Computed values

Crystal & Symmetry & System & Functional & Remark & Result \\
\hline
HZO & Pc & W$_{\mathrm{Hf}}$–Si$_{\mathrm{Hf}}$, polar orthorhombic phase, Hf and Zr in alternate (001) planes, charge +2, atom: Si with 4 O at 1.65 to 1.69 Å, part of the defect & r2SCAN & - & net Bader charge on Si in the ground state 3.16 e \\
Sr-substituted wurtzite Zn$_{0.67}$Mg$_{0.33}$O (16.7% cation-site substitution) & - & stress-free, one quasi-random Zn24Mg16Sr8O48 cell, uniform polarization reversal through the layered hexagonal structure & PBEsol & not checked against measurements & switching barrier E$_{b}$ 65.6 meV per formula unit; energy difference between the reversed and initial states at fixed dopant positions -5.3 meV per formula unit; half of the polarisation reversal 2P_s along the c-axis 71.5 μC/cm2 \\